We ran r2SCAN+rVV10 on a bilayer of WSiGeN4 (N-Si-N-W-N-Ge-N from the bottom) on WSi2N4 sliding from AbBcBbA BaAcAaB to AbBcBbA CbBaBbC stacking (stacking written from the bottom layer up, anion sites capitalized, lattice mismatch fully accommodated by strain) (remark: not checked against measurements) and found that its interlayer binding energy (in AbBcBbA BaAcAaB stacking) is 30.23 meV/Å², its sliding barrier (out of AbBcBbA BaAcAaB stacking) is 45.44 meV per unit cell, its sliding barrier per area (out of AbBcBbA BaAcAaB stacking) is 6.159 meV/Å², its sliding barrier (out of AbBcBbA CbBaBbC stacking) is 0.59 meV per unit cell and its peak interlayer shear stress (out of AbBcBbA BaAcAaB stacking) is 1289 MPa. We ran LDA on PtSSe over SnS2 (S, Pt and Se planes from the bottom up) under AbC AbC-to-AbC BcA sliding (stacking written from the bottom layer up, anion sites capitalized, lattice mismatch fully accommodated by strain) (remark: not checked against measurements; the LDA lacks long-range dispersion) and found that its interlayer binding energy (in AbC AbC stacking) is 14.68 meV/Å². When a 5-layer stack of BN in Ab Bc Ca Ac Ba stacking (sites lettered from the bottom, anions in capitals) is calculated with optB86b-vdW (remark: not checked against measurements; this method probably binds layers somewhat too strongly), the interlayer binding energy (per interface) is 25.46 meV/Å². When 5-layer WSe2 stacked AbABcBCbCBcBCbC (stacking order: bottom → top, anions: uppercase) is calculated with optB86b-vdW (remark: not checked against measurements; sensitive to the choice of valence shells), the interlayer binding energy (per interface) is 25.28 meV/Å². When PtSSe over HfS2 (S, Pt and Se planes from the bottom up) under AbC AbC-to-AbC BcA sliding (stacking written from the bottom layer up, anion sites capitalized, lattice mismatch fully accommodated by strain) is calculated with rev-vdW-DF2 (remark: not checked against measurements; sensitive to the choice of valence shells), the interlayer binding energy (in AbC AbC stacking) is 20.31 meV/Å², the sliding barrier (out of AbC AbC stacking) is 35.66 meV per unit cell, the sliding barrier per area (out of AbC AbC stacking) is 3.138 meV/Å², the sliding barrier (out of AbC BcA stacking) is 6.41 meV per unit cell and the peak interlayer shear stress (out of AbC AbC stacking) is 650 MPa. When 4L GaS (AbbA/BaaB/AbbA/BaaB) (stacking order: bottom → top, anions: uppercase) is calculated with r2SCAN+rVV10 (remark: not checked against measurements), the interlayer binding energy (per interface) is 15.62 meV/Å², the electrostatic potential step (vacuum above minus below) is 0.0 mV and the out-of-plane 2D polarization (positive upward) is 0.000 pC/m.